Task: estimate the PBE0-D3(BJ)/SMD//B3LYP-D4 result for the aqueous cleavage of the Si-O bond of SiF3-OB(OH)3⁻ (a cluster model of borosilicate glass) by HF with H3O⁺ (1 M pre-complexed etchant, +3 explicit H2O, associative route) (remark: this method missed its lab check; in ωB97M-V/SMD it lies below a neighboring minimum, so is no barrier from that side).
Answer: relative Gibbs energy of TS2 (hydrogen transfer, 25 °C, separated reactants as zero) -26.8 kJ/mol

Q: What does DD-PBE0 on HSE06 geometries give for the (Zn_Ga–Zn_Ga) defect complex in ZnGaInO4 (space group P2/m) (Ga and Zn ordered in rows, charge -1, spin 1/2, about Cs symmetry, nucleus: Zn with 4 O at 1.94 to 2.00 Å, 2.46 Å from the atom with the most spin)?
A: The ⁶⁷Zn electric quadrupole coupling e²qQ/h is 11.4 MHz and the atomic spin population (Voronoi partitioning) is 0.015 electrons.

Q: What does rev-vdW-DF2 give for the reaction CH3NHC* → CH2NHC* + H* on Ru(10-11)?
A: The length of the breaking C-H bond in the transition state is 1.57 Å, the magnitude of the imaginary vibrational wavenumber at the saddle point, slab kept rigid is 909 1/cm, the net charge on the adsorbate at the saddle point (Bader partitioning) is -0.53 e and the ΔZPE‡ (forward) is -0.19 eV.

Q: What does PBEsol at r2SCAN's lattice give for the (Si_Hf–N_O) defect complex in monoclinic HfO2 (space group P2_1/c) (charge +3, at a 3-fold site of O, C1 symmetry, local vibrational mode: the only one) (remark: its lab check passed, but had no case like this)?
A: The harmonic vibrational wavenumber is 999 1/cm.

Q: What does r2SCAN+rVV10 give for the removal of one surface atom as GeCl(g) on Si0.5Ge0.5(100), with OH on each dimer's Si and H on its Ge, on alternate sides of the row, after replacing 0.8 OH per nm² by Cl (1.23 nm² surface cell) (remark: not checked against measurements; an upper bound; one random arrangement of the alloy)?
A: The minimum removal energy over the sites sampled, any ligands coming from the surface is 5.45 eV.

Task: estimate the transition-state theory on r2SCAN+rVV10 result for the etch step (*O)GeF3 + H2O(g) → *OH + GeF3(OH)(g) (H2O breaking the last Ge-O back bond; once the site has reacted with 2 HF; Ge in place of the reacting Si atom; the site also has a dative bond to *OH) on OH-terminated SiO2(101) (α-cristobalite, single silanols, 4.9 OH nm⁻²) (1.63 nm² surface cell) (remark: this method missed its lab check on barriers; the products lie above the transition state).
Answer: log10 reaction rate (s⁻¹ per free site, from gas, 1 Torr, 250 °C) 0.7, log10 reaction rate (s⁻¹ per free site, from gas, 1 Torr, 600 °C) 1.0, common logarithm of the rate coefficient in s⁻¹ for crossing the barrier from the adsorbed state at 25 °C -3.6, common logarithm of the rate coefficient in s⁻¹ for crossing the barrier from the adsorbed state at 250 °C 3.6 and common logarithm of the rate coefficient in s⁻¹ for crossing the barrier from the adsorbed state at 600 °C 7.4

Q: What does transition-state theory on r2SCAN+rVV10 give for tricarbonyl(cycloheptatriene)molybdenum adsorbed on a full inhibitor layer of trimethoxy(propyl)silane (bound by Si(nPr)(OMe)3 → SiC5H13O2* + CH2O* + ½ H2; 2.0 per nm²) on bare Mo(110) (1.54 nm² cell) (remark: not checked against measurements; it binds more strongly between the inhibitors; with estimated vibrations)?
A: The activation energy for molecular desorption from the Arrhenius equation at 250 °C is 0.66 eV, the log10 of the desorption prefactor of the molecularly adsorbed species in s⁻¹ at 250 °C is 17.9, the log10 of the molecular desorption rate constant in s⁻¹ at 150 °C is 10.0, the log10 of the molecular desorption rate constant in s⁻¹ at 250 °C is 11.5 and the log10 of the molecular desorption rate constant in s⁻¹ at 350 °C is 12.6.

Q: What does scalar-relativistic r2SCAN give for an isolated pair of neutral Fe and Rh atoms (lowest electronic state found, the interaction energy over the bare nuclei's repulsion) (remark: not checked against measurements)?
A: The ratio of the interatomic potential to the unscreened nuclear Coulomb repulsion at 2 Å is -0.000333.